r²SCAN+rVV10 predicts that CaZrSb2 (R3m, no. 160) has a perceptual lightness L* of 65, a color coordinate a* of 0.00, a CIE b* of -7 and a colour coordinate C* (CIELAB) of 7. r2SCAN predicts that CoBe12 (I4/mmm) has a perceptual lightness L* of 74, a color coordinate a* of 2, a CIE b* of -3 and a colour coordinate C* (CIELAB) of 3. r2SCAN gives Ba2In2Sn2As (C2/m, no. 12) a perceptual lightness L* of 77, a color coordinate a* of 1, a CIE b* of -2 and a colour coordinate C* (CIELAB) of 2. r2SCAN gives delta-ZrH2 (Fm-3m, no. 225) a perceptual lightness L* of 77, a color coordinate a* of 0.00, a CIE b* of 4 and a colour coordinate C* (CIELAB) of 4. r2SCAN gives La12Ru6Bi (Im-3, no. 204) a perceptual lightness L* of 79, a color coordinate a* of 1, a CIE b* of 0.00 and a colour coordinate C* (CIELAB) of 1. r2SCAN gives YCu2Sn2 (P21/m, no. 11) a perceptual lightness L* of 80, a color coordinate a* of -1, a CIE b* of 2 and a colour coordinate C* (CIELAB) of 2. r2SCAN predicts that Sc2CuAl (Amm2, no. 38) has a perceptual lightness L* of 76, a color coordinate a* of 5, a CIE b* of 12 and a colour coordinate C* (CIELAB) of 13. r2SCAN gives Mg2Ag7 (Cmcm, no. 63) a perceptual lightness L* of 96, a color coordinate a* of -2, a CIE b* of 5 and a colour coordinate C* (CIELAB) of 6. r2SCAN predicts that LaMgGa2 (Pnma, no. 62) has a perceptual lightness L* of 77, a color coordinate a* of -1, a CIE b* of 0.00 and a colour coordinate C* (CIELAB) of 1. r2SCAN predicts that TbRuAsO (P4/nmm) has a perceptual lightness L* of 74, a color coordinate a* of -5, a CIE b* of 6 and a colour coordinate C* (CIELAB) of 8. r2SCAN predicts that Y4CS3 (Cmmm, no. 65) has a perceptual lightness L* of 52, a color coordinate a* of -5, a CIE b* of -3 and a colour coordinate C* (CIELAB) of 6. r2SCAN gives Sc6CoSb2 (P-62m, no. 189) a perceptual lightness L* of 71, a color coordinate a* of 3, a CIE b* of 3 and a colour coordinate C* (CIELAB) of 4.